Simulation summary

According to r2SCAN, an O atom (bonded to 1 Ga and 2 Zn; 3.30 Å from the defect) at interstitial H (charge -1; as H on metal; nearest metals Zn at 1.6 Å, In at 2.1 Å, Zn at 2.8 Å, In at 3.0 Å and Ga at 3.3 Å) in glassy InGaZnO4 (remark: not checked against measurements; a learned potential made the glass; usually not the lowest form at this charge; without the cell's charged background, about 0.2 eV higher per unit of positive charge; with the core hole its sign may differ) has an initial-state O 1s core-level binding energy shift relative to the O average in the defect-free film of 0.23 eV and an initial-state ΔBE(O 1s) vs. the same atom without the defect of 0.22 eV.